Calculated properties

When an O atom (bonded to 2 In and 1 Ga; 2.53 Å from the defect) at an O vacancy (charge +2; the missing O was bonded to 1 Ga and 2 Zn; nearest metals Zn at 2.0 Å, Zn at 2.0 Å, Ga at 2.6 Å, Ga at 2.9 Å and In at 3.7 Å) in InGaZnO4 in the amorphous phase is calculated with DFT (r2SCAN) (remark: such values missed their lab check; a learned potential made the glass; includes a lasting rearrangement of the glass), the quadrupole coupling C_Q of ¹⁷O is 4.57 MHz and the field-gradient asymmetry η is 0.17.